Formula  measured  Theory  Elastic constant C44 [GPa]  Poisson's ratio (Hill average)  Longitudinal speed of sound in a polycrystal [km/s]  Transverse speed of sound in a polycrystal [km/s]  Elastic Debye temperature [K]
Cu3Au-type HfRh$_{3}$  Debye temperature 400 K (Cu3Au type, calorimetric, annealed 3 h at 1700 °C, low-temperature specific heat)  LDA  177.2  0.280  5.655  3.127  426.2